Calculated properties

Calculations on the scandium indium nitride Sc₂InN₃ [#12] with DFT (LDA) (remark: doubtful: it includes the strain energy of another functional's geometry) yield a formation energy of -1.52 eV/atom. Calculations on Hf2SiN4 [I-42d] with WC (remark: doubtful: it includes the strain energy of another functional's geometry) yield a formation energy of -1.71 eV/atom.